CF3(ads) on bare monoclinic-phase HfO2(-111), intact molecule, surface coverage 0.76 nm^-2; rev-vdW-DF2//r2SCAN+rVV10 (remark: not checked against measurements); electronic adsorption energy ΔE_ads, exothermic negative -1.16 eV
CH3CH(CH3)OH adsorbed on Rh(111) with an Cl precoverage of 6.0 nm⁻², periodic surface cell of 1.01 square nanometres; RPBE//rev-vdW-DF2 (remark: the same calculation in rev-vdW-DF2 missed its lab check on clean surfaces); adsorbate binding energy (negative = attractive) 0.19 eV; shift in adsorption energy vs. the clean surface (positive if weaker) 0.13 eV
Ru(CH2CHCHCH2)(PhEt) adsorbed on Ru(10-15) precovered with 5.9 CO per nm², 1.69 nm² cell, PhEt: ethylbenzene; r2SCAN+rVV10//rev-vdW-DF2 (remark: the same calculation in rev-vdW-DF2 missed its lab check on clean surfaces; an adsorbed state may be short-lived); adsorbate binding energy (negative = attractive) -4.54 eV; shift in adsorption energy vs. the clean surface (positive if weaker) 0.53 eV
SiH3(NMe2) adsorbed on AlN(10-10), with one OH on each top Al and one H on each top N, intact molecule, surface coverage 1.08 nm^-2; r2SCAN+rVV10 (remark: not checked against measurements; the surface is metastable, as it has a lower form); electronic adsorption energy ΔE_ads, exothermic negative -0.56 eV
AlH2(Me-amd) adsorbed on Al-terminated Ni2Al3(10-11), Me-amd: N,N'-dimethylacetamidinate; RPBE//rev-vdW-DF2 (remark: the same calculation in rev-vdW-DF2 missed its lab check); adsorbate binding energy (negative = attractive) -1.24 eV; formation energy relative to Al(s), CH4(g), NH3(g) and H2(g) 3.75 eV
SiH3(NMe2) adsorbed on β-Si3N4(10-10) with 4.5 NH2 and 4.5 NH per nm², intact molecule, surface coverage 0.76 nm^-2; rev-vdW-DF2//r2SCAN+rVV10 (remark: not checked against measurements); electronic adsorption energy ΔE_ads, exothermic negative -0.48 eV
WBr5 adsorbed on Si-terminated tetragonal WSi2(112) precovered with 3.2 N(CH3)2 per nm², periodic surface cell of 1.24 square nanometres; RPBE//rev-vdW-DF2 (remark: the same calculation in rev-vdW-DF2 missed its lab check on clean surfaces); adsorbate binding energy (negative = attractive) 1.59 eV; shift in adsorption energy vs. the clean surface (positive if weaker) 3.34 eV
AlCl adsorbed on Al-terminated D023-ZrAl3(110); RPBE//rev-vdW-DF2 (remark: the same calculation in rev-vdW-DF2 missed its lab check; some starts fell apart, so it may be short-lived); adsorbate binding energy (negative = attractive) -1.62 eV; E_form (ref. Al(s), HCl(g), H2(g)) -1.28 eV
ZnEt2 adsorbed on zinc-blende ZnS(110), with one H2S for each top Zn, a third of them split into SH and H, intact molecule, surface coverage 0.82 nm^-2; ωB97M-V//r2SCAN+rVV10 (remark: not checked against measurements); electronic adsorption energy ΔE_ads, exothermic negative -0.82 eV
Si2H6 on Ir(211) with 1.6 hfac nm⁻² preadsorbed, 1.82 nm² cell, hfac: hexafluoroacetylacetonate; RPBE//rev-vdW-DF2 (remark: the same calculation in rev-vdW-DF2 missed its lab check on clean surfaces; it may split as it lands); adsorbate binding energy (negative = attractive) 0.30 eV
acetylacetone (enol) adsorbed on bare amorphous Al2O3, intact molecule, surface coverage 0.90 nm^-2; RPBE-D3//r2SCAN+rVV10 (remark: not checked against measurements; one small patch, and a learned potential made the glass; at best metastable, as a reacted form is lower in r2SCAN+rVV10); electronic adsorption energy ΔE_ads, exothermic negative -1.63 eV
SiH2I2 on Si/Ti-terminated Ti5Si3(0001); r2SCAN+rVV10//rev-vdW-DF2 (remark: the same calculation in rev-vdW-DF2 missed its lab check; run without spin, with rev-vdW-DF2's change with spin added; the program warned about an electronic state; an adsorbate has partly split; some starts fell apart, so it may be short-lived); adsorbate binding energy (negative = attractive) -3.21 eV; formation energy referenced to gas-phase HI, SiH4 and H2 -4.61 eV
MoCl5 on a single free h-BN sheet, intact molecule, surface coverage 0.74 nm^-2; HSE06-D3//r2SCAN+rVV10 (remark: not checked against measurements); electronic adsorption energy ΔE_ads, exothermic negative -0.62 eV
WCl5 adsorbed on bare wurtzite ZnO(10-10), coverage 0.75 per nm², intact; r2SCAN+rVV10 (remark: not checked against measurements; a bond of the surface opens); electronic adsorption energy ΔE_ads, exothermic negative -3.77 eV
Al(CH3)3(ads) on RuAl(100) (Al-term., 1.9 PF3/nm² preadsorbed), periodic surface cell of 1.07 square nanometres; RPBE//rev-vdW-DF2 (remark: the same calculation in rev-vdW-DF2 missed its lab check on clean surfaces; an adsorbed state may be short-lived); adsorbate binding energy (negative = attractive) -0.62 eV; shift in adsorption energy vs. the clean surface (positive if weaker) -0.07 eV
Al(CH3)2Cl adsorbed on (110)-oriented, Al/Co-terminated CoAl after predeposition of 14.3 Al atoms per nm², periodic surface cell of 0.91 square nanometres; r2SCAN+rVV10//rev-vdW-DF2 (remark: the same calculation in rev-vdW-DF2 missed its lab check on clean surfaces; it may split as it lands; the slab's lower magnetic state isn't used); adsorbate binding energy (negative = attractive) -1.78 eV
MoO2(acac)2 on Mo(321) with 5.4 Al/nm² preadsorbed, 1.67 nm² cell, acac: acetylacetonate; rev-vdW-DF2 (remark: this method missed its lab check on clean surfaces); adsorbate binding energy (negative = attractive) -6.09 eV
SiH3Cl adsorbed on Si-terminated MnP-type RhSi(011) (axes b < a < c) precovered with 4.4 PF3 per nm², periodic surface cell of 1.58 square nanometres; r2SCAN+rVV10//rev-vdW-DF2 (remark: the same calculation in rev-vdW-DF2 missed its lab check on clean surfaces; an adsorbed state may be short-lived); adsorbate binding energy (negative = attractive) -0.33 eV
AlI3 adsorbate on gamma-TiAl(110) (Al termination) precovered with Cl at 8.8 nm⁻², periodic surface cell of 1.37 square nanometres; optB88-vdW//rev-vdW-DF2 (remark: the same calculation in rev-vdW-DF2 missed its lab check on clean surfaces; the surface itself rearranges; the layer rearranges into a higher form than its reference, and a lower one may exist; the layer has a lower arrangement that the search missed; the search may have missed a lower arrangement of the layer; may include a further rebuilding of the surface; the layer is metastable); adsorbate binding energy (negative = attractive) -1.46 eV
Hf(NEtMe)4 adsorbed on Ge(100)-(2×1), with one OH and one H on each dimer, and every OH on the same side of the row, intact molecule, surface coverage 0.39 nm^-2; rev-vdW-DF2//r2SCAN+rVV10 (remark: not checked against measurements; at best metastable, as a reacted form is lower in r2SCAN+rVV10); electronic adsorption energy ΔE_ads, exothermic negative -1.09 eV
TaCl5 adsorbed on α-cristobalite SiO2(101) with 4.9 F per nm², intact molecule, surface coverage 0.61 nm^-2; RPBE-D3//r2SCAN+rVV10 (remark: not checked against measurements); electronic adsorption energy ΔE_ads, exothermic negative -0.38 eV
RuCp2 adsorbed on hydroxylated monoclinic ZrO2(001), with 7.5 bridging OH per nm², coverage 0.93 per nm², intact; RPBE-D3//r2SCAN+rVV10 (remark: not checked against measurements); electronic adsorption energy ΔE_ads, exothermic negative -0.73 eV
adsorbed Al(CH3)2Cl on Al-terminated Al3Ti(110) carrying 17.9 pre-adsorbed Ti per nm², periodic surface cell of 1.4 square nanometres; rev-vdW-DF2 (remark: this method missed its lab check on clean surfaces; the program warned about an electronic state; an adsorbate has partly split; an adsorbed state may be short-lived; it may split as it lands); adsorbate binding energy (negative = attractive) -3.78 eV
AlI3(ads) on (Al,Ir)-terminated IrAl(110) with PF3(ads) already present at 2.9 nm⁻², periodic surface cell of 1.02 square nanometres; RPBE//rev-vdW-DF2 (remark: the same calculation in rev-vdW-DF2 missed its lab check on clean surfaces; an adsorbed state may be short-lived); adsorbate binding energy (negative = attractive) -0.74 eV